Computed values

Task: estimate the GGA-PBEsol result for TiMoGe (space group No. 62) (at 2.5 GPa).
Answer: computed band gap 0.0 eV